## perovskite LaLuO3
G₀W₀@r2SCAN, with spin-orbit coupling where it matters, averaged at 300 K, over all directions results
direction-averaged hole mass from G0W0: 1.47 mₑ

## scheelite ZrGeO4
G₀W₀@r2SCAN, with spin-orbit coupling where it matters, averaged at 300 K, over all directions results
direction-averaged hole mass from G0W0: 3.41 mₑ

## Zr3SnO8 (space group P2), start: r²SCAN, carriers: holes
G₀W₀@r2SCAN, with spin-orbit coupling where it matters, averaged at 300 K, over all directions results
direction-averaged hole mass from G0W0: 3.39 mₑ

## La3BiO6 (space group #148)
G₀W₀@r2SCAN, with spin-orbit coupling where it matters, averaged at 300 K, over all directions results
direction-averaged hole mass from G0W0: 2.61 mₑ

## MgGa2SnAs4 (space group #121)
G₀W₀@r2SCAN, with spin-orbit coupling where it matters, averaged at 300 K, over all directions results
direction-averaged hole mass from G0W0: 0.47 mₑ

## LiSrSb (space group #62)
G₀W₀@r2SCAN, with spin-orbit coupling where it matters, averaged at 300 K, over all directions results
direction-averaged hole mass from G0W0: 0.335 mₑ

## Li2SnSiS4 (space group I-42m)
G₀W₀@r2SCAN, with spin-orbit coupling where it matters, averaged at 300 K, over all directions results
direction-averaged hole mass from G0W0: 0.626 mₑ

## Mg2HgSe3 (space group #9)
G₀W₀@r2SCAN, with spin-orbit coupling where it matters, averaged at 300 K, over all directions results
direction-averaged hole mass from G0W0: 1.118 mₑ

## zinc-blende Ge0.5Si0.5
G₀W₀@r2SCAN, with spin-orbit coupling where it matters, averaged at 300 K, over all directions results
direction-averaged hole mass from G0W0: 0.323 mₑ

## Ga3AlP4 (space group I-42m)
G₀W₀@r2SCAN, with spin-orbit coupling where it matters, averaged at 300 K, over all directions results
direction-averaged hole mass from G0W0: 0.557 mₑ

## ordered In0.75Al0.25As (space group #215)
G₀W₀@r2SCAN, with spin-orbit coupling where it matters, averaged at 300 K, over all directions results
direction-averaged hole mass from G0W0: 0.563 mₑ

## RbMgBO3 (space group #198)
G₀W₀@r2SCAN, with spin-orbit coupling where it matters, averaged at 300 K, over all directions results
direction-averaged hole mass from G0W0: 5.68 mₑ

## ordered Mg0.75Zn0.25O (space group #221)
G₀W₀@r2SCAN, with spin-orbit coupling where it matters, averaged at 300 K, over all directions results
direction-averaged hole mass from G0W0: 0.769 mₑ

## ordered Mg0.5Zn0.5S (space group #115)
G₀W₀@r2SCAN, with spin-orbit coupling where it matters, averaged at 300 K, over all directions results
direction-averaged hole mass from G0W0: 1.247 mₑ

## Be2TeSe (space group P-4m2)
G₀W₀@r2SCAN, with spin-orbit coupling where it matters, averaged at 300 K, over all directions results
direction-averaged hole mass from G0W0: 0.414 mₑ

## TlLaO3 (space group P21/m)
G₀W₀@r2SCAN, with spin-orbit coupling where it matters, averaged at 300 K, over all directions results
direction-averaged hole mass from G0W0: 2.34 mₑ

## Mg2ZnP2 (space group P3m1), start: r²SCAN, carriers: holes
G₀W₀@r2SCAN, with spin-orbit coupling where it matters, averaged at 300 K results
direction-averaged hole mass from G0W0: 0.52 mₑ

## ordered Cd0.8Zn0.2S (space group #160)
G₀W₀@r2SCAN, with spin-orbit coupling where it matters, averaged at 300 K, over all directions results
direction-averaged hole mass from G0W0: 1.146 mₑ

## ordered In0.75Ga0.25N (space group #8)
G₀W₀@r2SCAN, with spin-orbit coupling where it matters, averaged at 300 K, over all directions results
direction-averaged hole mass from G0W0: 1.05 mₑ

## CaZn2N2 (space group #164)
G₀W₀@r2SCAN, with spin-orbit coupling where it matters, averaged at 300 K, over all directions results
direction-averaged hole mass from G0W0: 0.814 mₑ

## In2GeS (space group #122)
G₀W₀@r2SCAN, with spin-orbit coupling where it matters, averaged at 300 K, over all directions results
direction-averaged hole mass from G0W0: 1.17 mₑ

## Ag2HgGeSeS3 (space group #8)
G₀W₀@r2SCAN, with spin-orbit coupling where it matters, averaged at 300 K, over all directions results
direction-averaged hole mass from G0W0: 0.807 mₑ

## TlAcO3 (space group P21/m)
G₀W₀@r2SCAN, with spin-orbit coupling where it matters, averaged at 300 K, over all directions results
direction-averaged hole mass from G0W0: 2.42 mₑ

## Ga2SiS (space group #122), start: r²SCAN, carriers: holes
G₀W₀@r2SCAN, with spin-orbit coupling where it matters, averaged at 300 K, over all directions results
direction-averaged hole mass from G0W0: 0.81 mₑ

## Zn3MoN4 (space group #31), start: r²SCAN, carriers: holes
G₀W₀@r2SCAN, with spin-orbit coupling where it matters, averaged at 300 K, over all directions results
direction-averaged hole mass from G0W0: 1.48 mₑ

## LiSrBi (space group #62)
G₀W₀@r2SCAN, with spin-orbit coupling where it matters, averaged at 300 K, over all directions results
direction-averaged hole mass from G0W0: 0.209 mₑ

## β-NaFeO2-type LiInS2
G₀W₀@r2SCAN, with spin-orbit coupling where it matters, averaged at 300 K, over all directions results
direction-averaged hole mass from G0W0: 1.527 mₑ

## In5As3Se3 (space group Pmm2)
G₀W₀@r2SCAN, with spin-orbit coupling where it matters, averaged at 300 K, over all directions results
direction-averaged hole mass from G0W0: 1.066 mₑ

## Ti3SnO8 (space group #3)
G₀W₀@r2SCAN, with spin-orbit coupling where it matters, averaged at 300 K, over all directions results
direction-averaged hole mass from G0W0: 2.70 mₑ

## ordered In0.5Al0.5N (space group #33)
G₀W₀@r2SCAN, with spin-orbit coupling where it matters, averaged at 300 K, over all directions results
direction-averaged hole mass from G0W0: 2.14 mₑ

## BiRhTe (space group #198)
G₀W₀@r2SCAN, with spin-orbit coupling where it matters, averaged at 300 K, over all directions results
direction-averaged hole mass from G0W0: 0.414 mₑ

## CdInAsS (space group R3m)
G₀W₀@r2SCAN, with spin-orbit coupling where it matters, averaged at 300 K, over all directions results
direction-averaged hole mass from G0W0: 0.259 mₑ